First-principles data

| Compound | Space group | Case | Functional | Remark | Result |
|---|---|---|---|---|---|
| Ga₂ZnIr₃ | P4/mmm, tetragonal | Mg dopant on a Zn site, 1 of 4 replaced | BEEF-vdW | - | electronic DOS in a window of about ±0.4 eV centered on the Fermi energy 0.207 states/eV per atom |
| ZnCu₃Pt | C2/m, monoclinic | (100) slab, 8.2 Å thin film | rMS-RPBEl | doubtful: it includes the strain energy of another functional's geometry | surface energy per unit area 1.4 J m-2 |
| HgScRbBr₆ | P312, trigonal | (112̄0) slab, 14.1 Å thin film | optPBE-vdW | doubtful: it includes the strain energy of another functional's geometry | surface energy per unit area 0.2 J m-2 |
| Ti6Ta2Mo | P-3 | (11-20) surface, 15.7 Å film | PBEsol | - | surface energy per unit area 2.2 J m-2 |